First-principles data

| formula | symmetry | method | result | measured |
|---|---|---|---|---|
| SiC | P-6m2 | GFN1-xTB (tight binding) | elastic constant C33 17.20 GPa; elastic constant C44 0.53 GPa; Poisson's ratio (Hill average) 0.308 | SiC (4H, P63mc): Poisson's ratio = 0.14 (single crystal, 298 K) |
| Pb$_{3}$S$_{2}$Se | P-3m1 | GGA-PBEsol | elastic constant C33 82.98 GPa; elastic constant C44 49.92 GPa; Poisson's ratio (Hill average) 0.266; longitudinal speed of sound in a polycrystal 3.555 km/s; transverse speed of sound in a polycrystal 2.006 km/s; elastic Debye temperature 222.6 K | - |
| ordered W$_{0.5}$Mo$_{0.5}$Te$_{2}$ | P-6m2 | rev-vdW-DF2 | elastic constant C33 46.75 GPa; elastic constant C44 20.83 GPa; Poisson's ratio (Hill average) 0.185 | - |
| ordered Ga$_{0.5}$Al$_{1.5}$O$_{3}$ | R-3 | r²SCAN | elastic constant C33 351.9 GPa; elastic constant C44 92.18 GPa; Poisson's ratio (Hill average) 0.243; longitudinal speed of sound in a polycrystal 9.221 km/s; transverse speed of sound in a polycrystal 5.370 km/s; elastic Debye temperature 844.8 K | - |